Simulation summary

Within MACE-MPA-0+D3(BJ) (machine-learned potential), tetragonal SrCaZr$_{2}$O$_{6}$ (P4mm) is found to have a formation energy of -3.4 eV per atom.